First-principles data

At the LAK on r2SCAN geometries level, an In atom (bonded to 5 O at 2.06 to 2.34 Å) in a-InGaZnO$_{4}$ cooled at a rate of 3 × 10¹² K/s (undefected host, quenched structure no. 5) (remark: such values missed their lab check, which had only other elements; a learned potential made the glass) shows an indium-115 quadrupolar coupling C_Q of 383 MHz.